r2SCAN+rVV10 run on Si(100)-(2×1), with one H on each dimer atom, etch step H2O2(g) → OH (on the site's neighbour Si) + OH (on the site's own Si), with the surface's Si-Si parted (the first reaction of H2O2 near the Si-O back bond of (*O)2(*SiH)SiH; O inserted in two of its back bonds), 1.18 nm² cell finished: zero-point contribution to the activation barrier measured from the adsorbed reactant = -0.05 eV, zero-point energy correction to the TS energy with respect to the isolated reactants = 0.00 eV, vibrational zero-point correction to ΔE_ads of the unreacted molecule = 0.05 eV, ZPE(product) − ZPE(separated reactants) = 0.07 eV
r2SCAN+rVV10 run on (001)-(2×1) surface of Si, clean away from the reaction site, reaction SiH2* → SiH* + H* (decomposition of an adsorbed fragment; the group's H moves to a surface Si atom that is two bonds from its site) bridging the two atoms of one dimer (Ge and Ge), 2.36 nm² cell finished: ΔZPE‡ = -0.10 eV
r2SCAN+rVV10 run on Ge(001)-(2×1):Cl surface, apart from the reacting sites, reaction Si2H6(g) → SiH3* + SiH3* (dissociative adsorption) at the two atoms of one dimer (bare Ge and bare Ge), 2.56 nm² cell (remark: the saddle may be that of another motion) finished: ZPE contribution to the surface reaction barrier Ea, referenced to the adsorbed reactant = -0.01 eV, ZPE correction to the transition state energy, referenced to the separated reactants = 0.03 eV
r2SCAN+rVV10 run on α-cristobalite SiO2(101) with 4.9 single Si-OH groups per nm², reaction O-Ru(EtCp)* + O3 → O-Ru(EtCpO3)* (oxidant's insertion; following O-H* + Ru(EtCp)(dmpd) → O-Ru(EtCp)* + Hdmpd; the grafted Ru is bonded to one O and one OH of the surface; dmpd = 2,4-dimethylpentadienyl), 1.63 nm² cell (remark: its electronic state is in doubt; the surface has already gained unpaired spins) finished: ZPE contribution to the surface reaction barrier Ea, referenced to the adsorbed reactant = -0.03 eV, zero-point vibrational contribution to ΔE_ads in the pre-reaction state = 0.06 eV